Simulation summary

TiWN2 in Imm2
functional: LAK
DOS near E<sub>F</sub> (about ±0.4 eV): 0.055 states/eV per atom